oxygen vacancy after NH addition in the near-interface region of an all-amorphous SiO2-on-InGaZnO4 stack (model #2), 6.6 angstroms inside the InGaZnO4 (amorphous) from interface 1 | HISS (remark: one site in one model; the passivant doesn't stay bonded at the defect; its depth differs with its charge; not checked against measurements) | binding energy (positive if bound) relative to a free NH radical, charge +1 before and after: 4.77 eV
V_O+NH defect near the interface of orthorhombic-phase HfO2(100) on amorphous SiO2, 0.7 Å beyond interface 1, inside orthorhombic HfO2 | r²SCAN (remark: one site in one model; a lower state of another sort isn't counted; the passivant doesn't stay bonded at the defect; its depth differs with its charge; not checked against measurements) | binding energy (positive if bound) relative to a free NH radical, charge +2 before and after: 2.15 eV